Computed values

SnGeSb4Te2Se6, sheet by PBE (remark: doubtful: it includes the strain energy of another functional's geometry) -> E$_{mix}$ (reference: SnGeSb$_4$Te$_8$ and SnGeSb$_4$Se$_8$ sheets of the same type) 22.25 meV/atom